4H-SiC in P63mc, C on Si's site next to N on C's site, 4H polytype, charge 0, spin 1/2, on the hexagonal site of C and the quasi-cubic site of Si, about Cs symmetry, nucleus: Si with 4 C at 1.87 to 1.90 Å, 2.66 Å from the atom with the most spin, mean of 2 alike / r²SCAN on HSE06 geometries (remark: the isotropic part lacks core polarization) / A_iso(²⁹Si): -72.2 MHz / anisotropic HF interaction constant b for ²⁹Si (defined by A∥ = a + 2b): -3.89 MHz
silicon, Au–Cr complex (Au_Si–Cr_i), charge -1, spin 2, about Cs symmetry, nucleus: Si with 3 Si at 2.34 to 2.36 Å, 1 Au at 2.48 Å and 1 Cr at 2.68 Å, 2.68 Å from the atom with the most spin, mean of 2 alike / DD-PBE0 on HSE06 geometries (remark: sensitive to the k-mesh; the isotropic part lacks core polarization) / A_iso(²⁹Si): 26.0 MHz / anisotropic HF interaction constant b for ²⁹Si (defined by A∥ = a + 2b): 3.25 MHz